DFT results

r2SCANh gives rhombohedral Hf₂BiTlO₆ (R3, no. 146) a theoretical bandgap of 3.38 eV.
HSE06 hybrid DFT predicts that rhombohedral Ca₃TeO₆ (R3, no. 146) has a theoretical bandgap of 5.26 eV.